DFT results

Task: estimate the HSE06 result for near-interface P_Si in SiO₂/4H-SiC (polar faces) (2.3 Å into the amorphous SiO2 from interface 2, the C face, (000-1), of 4H-SiC against SiO2, at a site bonded to 1 C + 3 O) (remark: one site in one model; this method missed its lab check).
Answer: isotropic C-13 hyperfine coupling of the atom with the most spin (charge state 0) 106.3 MHz